DFT results

At the BLYP level, LaZnSbN (R3m) shows an electronic density of states near the Fermi level (within about 0.2 eV) of 0.381 states/eV per atom and a mean Fermi speed of 5.172 10⁵ m/s.